| Compound | Space group | System | Functional | Calculated band gap [eV] |
|---|---|---|---|---|
| indium sulfide | - | isolated sheet, two monolayers in the same orientation, sulfur above sulfur | PBE+D3(BJ) | 1.04 |
| NiPdSi2 | P21/m | - | DFT-PBEsol | 0.00 |
| VTiGe2Si2 | P2, No. 3 | superlattice, 2/2 stacking | DFT-PBE | 0.00 |
| Zn2SeS | Pmn21 | - | WC | 1.47 |
| MnFeS2O8 | C2/m | 1 + 1 superlattice | PBE+U | 2.79 |
| ordered Ge0.25Si0.75 | P3m1, No. 156 | - | DFT-HSE06 | 0.99 |
| SnZrSSe3 | P3m1, No. 156 | superlattice, 1/1 stacking | GW (G0W0@PBE) | 1.00 |
| Hf2GeSiO8 | Cmmm | - | DFT (LDA) | 1.58 |